First-principles data

GGA-PBE gives a freestanding sheet of 3R-TaS₂ (R3m, no. 160) (N = 3 layers) a DOS within ~0.2 eV of E_F of 0.726 states/eV per atom. r2SCAN+rVV10 gives NbSnS₃Se (P3m1, no. 156) a DOS within ~0.4 eV of E_F of 0.342 states/eV per atom. GGA-PBEsol predicts that the (101̄0) facet of ScInN₂ (R3̄m, no. 166) (film 5.6 angstroms in thickness) has a mean nearest-neighbour distance of 2.083 Å, an extent of the slab's atomic coordinates along the surface normal of 4.398 Å and a smallest interatomic separation of 1.991 Å. r2SCAN meta-GGA predicts that GaAl₂P₂As (P3m1, no. 156) (remark: doubtful: it includes the strain energy of another functional's geometry) has an E_f of -0.6 eV atom⁻¹. DFT-LDA predicts that the (1 1 0) facet of zinc blende SiGe (F4̄3m, no. 216) (H-capped slab of thickness 4.0 Å) has an E_vac − E_VBM of 4.9 eV. r2SCAN+rVV10 gives zirconium replacing hafnium (Zr_Hf) in Hf₂Sn₂S₇Te (Cm, no. 8) (1 of 4 replaced) a calculated widest band gap in the vicinity of the Fermi level of 0.229 eV and a calculated ε(lowest unoccupied) − ε(highest occupied) of 0.229 eV. HSE06 hybrid DFT predicts that the (11-20) surface of Zn2AsBr (R3m) (8.1 Å film) has a calculated lowest direct band-gap energy E_dir of 2.108 eV. revPBE+D3(BJ) predicts that the (11-20) surface of InGaPSb (P3m1) (8.5 Å film) (remark: doubtful: it includes the strain energy of another functional's geometry) has a surface energy of 0.4 J m-2. GGA-PBE predicts that Ta2VOs (Fm-3m) has a unit-cell parameter a of 6.337 Å. DFT-LDA gives Pb substituting for In in InTe (P63/mmc) (under -1.2% of biaxial strain in the (0001) plane, 1 in 16) (remark: doubtful: it includes the strain energy of another functional's geometry) a substitutional energy of 0.9 eV. GGA-PBEsol predicts that a neutral missing phosphorus atom (V_P) (site 1 of 6) in InGa₂Al₃P₆ (Cm, no. 8) (36-atom supercell) has an average outward displacement of the defect's nearest neighbors of -0.251 Å and a maximum change in position of a host atom of 0.445 Å. GGA-PBE predicts that the (0 0 1) facet of Ta₂NbC₃ (I4/mmm, no. 139) (film 20.2 angstroms in thickness) has a mean nearest-neighbour distance of 2.197 Å, an extent of the slab's atomic coordinates along the surface normal of 18.08 Å and a smallest interatomic separation of 2.081 Å.